Calculated properties

When palladium incorporated on the silicon sublattice in β-silicon nitride (net magnetization 3 μB (q = -1), 2 μB (q = -2)) is calculated with DD-r2SCAN (remark: the spin is unsure; such values missed their lab check), the full width at half maximum of the emission band at 0 K for electron capture at charge -1 is 0.48 eV and the FWHM at 0 K of the luminescence from hole capture by a centre of charge -2 is 0.49 eV.
When gaseous Ge(OH)(hfac) (name: (hexafluoroacetylacetonato)(hydroxo)germanium) is calculated with ωB97X-D3(BJ), the ZPE correction is 2.213 eV.
When gaseous Ir(acac)3 (name: tris(acetylacetonato)iridium) is calculated with ωB97M-V//ωB97X-D3(BJ) (remark: the ion is at best metastable), the proportion of C 2p character in the extra electron's orbital in the optimised anion structure is 61 %, the proportion of O 2p character in the extra electron's orbital in the optimised anion structure is 23 %, the proportion of H 1s character in the extra electron's orbital in the optimised anion structure is 9 %, the added-electron orbital character not attributable to occupied free-atom shells (geometry-optimized anion) is 5 % and the root-mean-square radius of the excess electron's orbital at the optimized anion geometry is 2.1 Å.
When cubic zinc-blende Ga₀.₇₅Sc₀.₂₅N with 2.08% of the cations substituted by In (stress-free, Ga₃₅Sc₁₂InN₄₈ SQS supercell, one configuration) is calculated with LDA (remark: the same calculation in HSE06 missed its lab check), the calculated E_g (counting any defect levels) is 2.50 eV.
We ran r²SCAN on rock salt Al0.83Sc0.17N with Ga on 50% of the cation sites (stress-free, one quasi-random Ga24Al16Sc8N48 cell) and found that its a-axis lattice parameter is 4.218 Å.
When the gas-phase reaction RhCp(CO)(OH2) → RhCp(CO) + H2O is calculated with a collision-limit estimate on PBE0-D3(BJ) (remark: not checked against measurements; a ground state's spin is unsure), the log10 k_∞ (s⁻¹), upper bound, 200 °C is 9.4, the log10 k_∞ (s⁻¹), upper bound, 300 °C is 10.7 and the log10 k_∞ (s⁻¹), upper bound, 400 °C is 11.6.
We ran rev-vdW-DF2 on Co(EtCp) adsorbed on Co(0001) (remark: this method missed its lab check) and found that its formation energy relative to Co(s), CH₄(g) and H₂(g) is 6.11 eV.
We ran B2GP-PLYP-D3(BJ)//ωB97X-D3(BJ) on the gas-phase dissociative ionization e⁻ + AlMe2(NH2) → AlMe(NH2) + CH3⁺ + 2 e⁻ (remark: not checked against measurements) and found that its 0 K thermochemical threshold energy is 13.28 eV.
We ran HSE06 on r2SCAN+rVV10 geometries on Hf₀.₅Zr₀.₅O₂ (Pca2₁) doped with Ge at 6.25% of the cation sublattice (ε_xx = ε_yy = -1% referred to the polar phase's (001) plane, this phase's own lowest-energy orientation, one SQS realization, Hf₁₅Zr₁₅Ge₂O₆₄) (remark: not checked against measurements) and found that its highest occupied level relative to that of the polar Pca2_1 film, aligned at the anions is 0.00 eV and its CBM relative to the polar Pca21 film's CBM, anion-aligned is 0.00 eV.
We ran rev-vdW-DF2 on Sn adsorbed on free-standing monolayer 1T-SnS₂ (remark: depends on the cell's size; such values missed their lab check) and found that its (+/0) level relative to the valence band maximum is 0.93 eV, its (+/0) level's depth below the conduction band minimum is 0.55 eV and its position of the +1/0 defect transition level relative to E_vac is -6.01 eV.
We ran rev-vdW-DF2 on the elementary step CHNH₂* → CNH₂* + H* at the Al/Rh-terminated (110) surface of RhAl (remark: not checked against measurements) and found that its reaction energy E_rxn, non-interacting separate adsorbates is -0.22 eV.
We ran HSE06-D3(BJ)//r2SCAN+rVV10 on the reaction GeH4(g) + Cl* → GeH3* + HCl(g) (exchange with a surface group; the two bonds swap partners) at a surface Si atom on Si(110):Cl (slab model with a 1.25 nm² lateral cell) (remark: not checked against measurements; includes the strain of a crowded layer) and found that its adsorption energy before reaction (negative if bound) is -0.21 eV, its energy of reaction between isolated reactants and isolated products is 0.47 eV and its ΔE_rxn from the separated reactants to the adsorbed products, prior to desorption is 2.71 eV.